DFT results

Mg3NiO4 [Pm-3m], (310) surface, ending in MgNiO2 over Mg2O2, from the bulk band edges by r2SCAN+U -> conduction band minimum below the vacuum level 1.6 eV
ErZnAsO [P4/nmm, #129], (101) surface, outermost layer Er, subsurface ZnO, from the bulk band edges by r2SCAN (remark: 4f levels left out) -> conduction band minimum below the vacuum level 1.6 eV